Compound	System	Functional	Remark	Result
amorphous oxide with a metal composition of In:Ga:Zn = 2:1:1	O atom (bonded to 3 In and 1 Ga; 2.99 Å from the defect) at an O vacancy (charge 0; the missing O was bonded to 4 In; nearest metals In at 1.7 Å, In at 1.9 Å, In at 2.4 Å, In at 2.7 Å and In at 3.6 Å)	r2SCAN	not checked against measurements; a learned potential made the glass; with the core hole its sign may differ	initial-state O 1s core-level binding energy shift relative to the O average in the defect-free film 0.03 eV; initial-state contribution to the O 1s binding energy shift, referenced to the same atom with no defect present -0.20 eV
In$_2$O$_3$ in the amorphous state	O atom (bonded to 4 In; 2.66 Å from the defect) at an O vacancy (charge +2; the missing O was bonded to 4 In; nearest metals In at 2.5 Å, In at 2.6 Å, In at 2.6 Å, In at 2.8 Å and In at 3.3 Å)	r2SCAN	not checked against measurements; a learned potential made the glass; without the cell's charged background, about 0.2 eV higher per unit of positive charge; with the core hole its sign may differ	initial-state O 1s core-level binding energy shift relative to the O average in the defect-free film 0.26 eV; initial-state contribution to the O 1s binding energy shift, referenced to the same atom with no defect present 0.22 eV
gallium zinc oxide (amorphous, 2 Ga per 1 Zn)	O atom (bonded to 2 Ga and 1 Zn; 3.85 Å from the defect) at an O vacancy holding two H (charge +2; as one H on metal and a hydroxyl; the missing O was bonded to 3 Ga; nearest metals Ga at 1.6 Å, Ga at 2.0 Å, Ga at 2.3 Å, Zn at 3.1 Å and Ga at 3.2 Å)	r2SCAN	not checked against measurements; a learned potential made the glass; without the cell's charged background, about 0.2 eV higher per unit of positive charge; with the core hole its sign may differ	initial-state O 1s core-level binding energy shift relative to the O average in the defect-free film 0.04 eV; initial-state contribution to the O 1s binding energy shift, referenced to the same atom with no defect present 0.20 eV
InGaZnO$_4$ (amorphous, low density, 4.75 g/cm³)	O atom (bonded to 1 In, 1 Ga and 2 Zn; 3.98 Å from the defect) at interstitial H (charge -1; as H on metal; nearest metals Ga at 1.7 Å, Zn at 1.8 Å, Ga at 3.1 Å, In at 3.4 Å and In at 3.5 Å)	r2SCAN	not checked against measurements; a learned potential made the glass; usually not the lowest form at this charge; without the cell's charged background, about 0.2 eV higher per unit of positive charge; with the core hole its sign may differ	initial-state O 1s core-level binding energy shift relative to the O average in the defect-free film -0.62 eV; initial-state contribution to the O 1s binding energy shift, referenced to the same atom with no defect present -0.40 eV
amorphous In-Zn oxide (In:Zn = 1:1)	O vacancy (charge +2)	r2SCAN	not checked against measurements; a learned potential made the glass; without the cell's charged background, about 0.2 eV higher per unit of positive charge; with the core hole its sign may differ; some sites aren't minima in HSE06; some sites include a lasting rearrangement of the glass	mean of 16 per-site averages of the initial-state O 1s XPS binding energy shift for oxygen within 4 Å of the defect, with respect to the same atoms in its absence 0.10 eV; lowest of 16 per-site averages of the initial-state O 1s XPS binding energy shift for oxygen within 4 Å of the defect, with respect to the same atoms in its absence -0.25 eV; initial-state ΔE$_B$(O 1s) (mean for the defect's O neighbors within 4 Å, referenced to the same atoms in the defect-free cell, highest of 16 sites) 0.42 eV
gallium zinc oxide (amorphous, 1 Ga per 2 Zn)	O atom (bonded to 1 Ga and 3 Zn; 3.86 Å from the defect) at interstitial H (charge +1; as a hydroxyl; nearest metals Zn at 2.3 Å, Ga at 2.4 Å, Ga at 2.8 Å, Zn at 3.0 Å and Zn at 3.1 Å)	r2SCAN	not checked against measurements; a learned potential made the glass; includes a lasting rearrangement of the glass; without the cell's charged background, about 0.2 eV higher per unit of positive charge; with the core hole its sign may differ	initial-state O 1s core-level binding energy shift relative to the O average in the defect-free film -0.07 eV; initial-state contribution to the O 1s binding energy shift, referenced to the same atom with no defect present 0.07 eV
amorphous oxide with a metal composition of In:Ga:Zn = 10:1:1	O atom (bonded to 4 In; to 3 In without the defect; 3.89 Å from the defect) at an O vacancy holding two H (charge 0; as two H on metals; the missing O was bonded to 3 In and 1 Zn; nearest metals In at 2.1 Å, In at 2.2 Å, Zn at 2.3 Å, In at 3.1 Å and In at 3.2 Å)	r2SCAN	not checked against measurements; a learned potential made the glass; with the core hole its sign may differ	initial-state O 1s core-level binding energy shift relative to the O average in the defect-free film -0.75 eV; initial-state contribution to the O 1s binding energy shift, referenced to the same atom with no defect present -0.08 eV
amorphous oxide with a metal composition of In:Ga:Zn = 1:2:1	O atom (bonded to 2 In and 1 Ga; 3.70 Å from the defect) at an O vacancy holding two H (charge 0; as two H on metals; the missing O was bonded to 1 Ga and 3 Zn; nearest metals Zn at 1.7 Å, Zn at 1.9 Å, Zn at 1.9 Å, Ga at 2.4 Å and In at 3.5 Å)	r2SCAN	not checked against measurements; a learned potential made the glass; includes a lasting rearrangement of the glass; with the core hole its sign may differ	initial-state O 1s core-level binding energy shift relative to the O average in the defect-free film -0.53 eV; initial-state contribution to the O 1s binding energy shift, referenced to the same atom with no defect present -0.41 eV
amorphous oxide with a metal composition of In:Ga:Zn = 5:1:3	O atom (bonded to 2 In and 2 Zn; 2.83 Å from the defect) at an O vacancy holding two H (charge +2; as one H on metal and a hydroxyl; the missing O was bonded to 3 In and 1 Zn; nearest metals In at 2.1 Å, In at 2.1 Å, In at 2.6 Å, Zn at 2.7 Å and In at 3.6 Å)	r2SCAN	not checked against measurements; a learned potential made the glass; includes a lasting rearrangement of the glass; without the cell's charged background, about 0.2 eV higher per unit of positive charge; with the core hole its sign may differ	initial-state O 1s core-level binding energy shift relative to the O average in the defect-free film 0.37 eV; initial-state contribution to the O 1s binding energy shift, referenced to the same atom with no defect present 0.15 eV
amorphous In-Ga oxide (In:Ga = 3:1)	O atom (neighbours Ga at 1.82 Å (which has 4 O), In at 2.19 Å (6 O), In at 2.31 Å (6 O), In at 2.41 Å (6 O)), defect-free, quenched sample 3	r2SCAN	not checked against measurements; a learned potential made the glass	initial-state O 1s core-level binding energy shift relative to the O average in the defect-free film 0.44 eV
amorphous oxide with a metal composition of In:Ga:Zn = 4:1:1	O atom (bonded to 2 In and 1 Ga; 3.20 Å from the defect) at interstitial H (charge -1; as a hydroxyl; nearest metals Ga at 2.5 Å, In at 2.6 Å, In at 2.7 Å, Ga at 2.8 Å and In at 3.1 Å)	r2SCAN	not checked against measurements; a learned potential made the glass; metals trap two of the electrons, and in HSE06 such forms are almost never as stable as charge +1; includes a lasting rearrangement of the glass; without the cell's charged background, about 0.2 eV higher per unit of positive charge; with the core hole its sign may differ	initial-state O 1s core-level binding energy shift relative to the O average in the defect-free film -0.50 eV; initial-state contribution to the O 1s binding energy shift, referenced to the same atom with no defect present -0.08 eV
amorphous oxide with a metal composition of In:Ga:Zn = 1:3:2	O atom (bonded to 1 Ga and 2 Zn; 1.78 Å from the defect) at interstitial H (charge +1; as a hydroxyl; nearest metals Ga at 2.4 Å, Zn at 2.6 Å, In at 2.6 Å, Ga at 2.7 Å and Zn at 2.9 Å)	r2SCAN	not checked against measurements; a learned potential made the glass; without the cell's charged background, about 0.2 eV higher per unit of positive charge; with the core hole its sign may differ	initial-state O 1s core-level binding energy shift relative to the O average in the defect-free film -0.08 eV; initial-state contribution to the O 1s binding energy shift, referenced to the same atom with no defect present 0.11 eV
amorphous oxide with a metal composition of In:Ga:Zn = 2:2:1	O atom (neighbours Ga at 1.82 Å (which has 4 O), Ga at 1.86 Å (4 O), In at 2.16 Å (4 O); 2.82 Å from the defect) at interstitial H (charge -1; as H on metal; nearest metals In at 1.7 Å, Ga at 2.5 Å, Ga at 2.6 Å, Zn at 3.2 Å and Ga at 3.3 Å)	r2SCAN	not checked against measurements; a learned potential made the glass; usually not the lowest form at this charge; includes a lasting rearrangement of the glass; without the cell's charged background, about 0.2 eV higher per unit of positive charge; with the core hole its sign may differ	initial-state O 1s core-level binding energy shift relative to the O average in the defect-free film -0.18 eV; initial-state contribution to the O 1s binding energy shift, referenced to the same atom with no defect present -0.41 eV
indium gallium oxide (amorphous, 1 In per 1 Ga)	O atom (bonded to 2 In and 1 Ga; 2.99 Å from the defect) at an O vacancy (charge +2; the missing O was bonded to 1 In and 2 Ga; nearest metals Ga at 1.7 Å, Ga at 1.8 Å, In at 2.1 Å, Ga at 3.0 Å and Ga at 3.2 Å)	r2SCAN	not checked against measurements; a learned potential made the glass; without the cell's charged background, about 0.2 eV higher per unit of positive charge; with the core hole its sign may differ	initial-state O 1s core-level binding energy shift relative to the O average in the defect-free film -0.43 eV; initial-state contribution to the O 1s binding energy shift, referenced to the same atom with no defect present 0.01 eV
indium zinc oxide (amorphous, 2 In per 1 Zn)	O atom (bonded to 3 In; to 4 In without the defect; 3.09 Å from the defect) at an O vacancy holding two H (charge 0; as two H on metals; the missing O was bonded to 4 In; nearest metals In at 2.1 Å, In at 2.2 Å, In at 2.7 Å, In at 3.0 Å and In at 3.5 Å)	r2SCAN	not checked against measurements; a learned potential made the glass; the structure isn't a minimum in HSE06; with the core hole its sign may differ	initial-state O 1s core-level binding energy shift relative to the O average in the defect-free film -0.78 eV; initial-state contribution to the O 1s binding energy shift, referenced to the same atom with no defect present -0.12 eV
Ga$_2$O$_3$ in the amorphous state	O atom (bonded to 3 Ga; 2.67 Å from the defect) at an O vacancy holding one H (charge -1; as H on metal; the missing O was bonded to 4 Ga; nearest metals Ga at 1.2 Å, Ga at 1.5 Å, Ga at 3.2 Å, Ga at 3.4 Å and Ga at 3.4 Å)	r2SCAN	not checked against measurements; a learned potential made the glass; metals trap two of the electrons, and in HSE06 such forms are almost never as stable as charge +1; without the cell's charged background, about 0.2 eV higher per unit of positive charge; with the core hole its sign may differ	initial-state O 1s core-level binding energy shift relative to the O average in the defect-free film 0.74 eV; initial-state contribution to the O 1s binding energy shift, referenced to the same atom with no defect present 0.22 eV